Compound	Space group	Method	Remark	Formation energy per atom [eV/atom]
GeGa2Te4	R3m	rev-vdW-DF2	-	-0.2
ordered W0.6Mo0.4Si2	C2/m	r²SCAN	-	-0.4
CaZrSn2Si2	Imm2	TPSS	doubtful: it includes the strain energy of another functional's geometry	-0.2
Mg4HfSnSi2N8	P1	PET-OMat-S (machine-learned potential)	-	-1.0